inverse spinel Fe2NiO4 (#74)
functional: DFT-r2SCAN
mean atomic volume: 10.2 Å^3/atom

Zn2Sr2Sb3As (#107)
functional: DFT-PBE
mean atomic volume: 27.0 Å^3/atom

BaI2O6 (#146)
functional: DFT-PBE
mean atomic volume: 22.9 Å^3/atom

Al2BeMg (#63)
functional: DFT-r2SCAN
mean atomic volume: 15.6 Å^3/atom

NbBaO2F3 (#129)
functional: r2SCAN+rVV10
mean atomic volume: 13.7 Å^3/atom

Ba10N5IBr4 (#166)
functional: r2SCAN+rVV10
mean atomic volume: 29.3 Å^3/atom

V2Be2Hg2F13 (#2)
functional: r2SCAN+U
mean atomic volume: 28.8 Å^3/atom

MnCrIr2O5F3 (Pmn21)
functional: DFT-r2SCAN
mean atomic volume: 11.1 Å^3/atom